DFT results

Within DD-RSH-CAM, S on the O site (6-fold site) in Sr6ZrO8 (space group Fm-3m) (S doping level: 12.5%) is found to have a calculated largest energy gap near the Fermi level of 6.186 eV and a calculated HOMO-LUMO energy gap ΔE_HL of 6.186 eV.